{"formula": "Co5Al", "sg": "Cmmm", "xc": "r2SCAN", "average Bader volume per Co atom [Å3]": 12.4, "average Bader volume per Al atom [Å3]": 5.6}
{"formula": "Nb2Co2Al", "sg": "P4/mbm", "xc": "r2SCAN", "C11 [GPa]": 271, "C12 [GPa]": 134, "C13 [GPa]": 129, "C33 [GPa]": 272, "C44 [GPa]": 97.5, "C66 [GPa]": 93.1}
{"formula": "Ag2MoO4", "sg": "Cm", "xc": "r2SCAN shifted to the HSE06 gap", "energy at which direct absorption first reaches 1 per micrometre [eV]": 3.62, "theoretical onset energy in excess of the band gap E_g [eV]": 0.56, "energy at which direct absorption first reaches 10 per micrometre [eV]": 4.01, "direct absorption coefficient at 589 nm [per μm]": 0.00, "η_max of an ideal 0.5 μm thick solar cell (direct transitions only) [%]": 0.9}
{"formula": "SrCoGa2", "sg": "Cmcm", "xc": "r2SCAN", "average Bader volume per Sr atom [Å3]": 20.1, "average Bader volume per Co atom [Å3]": 17.2, "average Bader volume per Ga atom [Å3]": 22.5}
{"formula": "Rb2CrNp2S6 (rubidium chromium neptunium sulfide)", "sg": "No. 12", "xc": "HSE06", "theoretical band gap E_g [eV]": 0.00}
{"formula": "Y4BiSe2", "sg": "Cmcm", "xc": "r2SCAN+rVV10", "density of states at the Fermi energy [per eV per atom]": 0.45}
{"formula": "Ba2MnSnO6", "sg": "Fm-3m", "xc": "r2SCAN+U", "Ba 5p orbital occupancy per atom": 5.9, "occupied Ba 5p band centre relative to the VBM [eV]": -9.97, "Mn 3d orbital occupancy per atom": 4.8, "occupied Mn 3d band centre relative to the VBM [eV]": -3.95, "Sn 5s orbital occupancy per atom": 0.6, "occupied Sn 5s band centre relative to the VBM [eV]": -6.94}
{"formula": "intermetallic ScMg2Ir", "sg": "No. 63", "xc": "r2SCAN", "closest Sc–Ir contact distance [Å]": 2.68, "closest Mg–Ir contact distance [Å]": 2.74}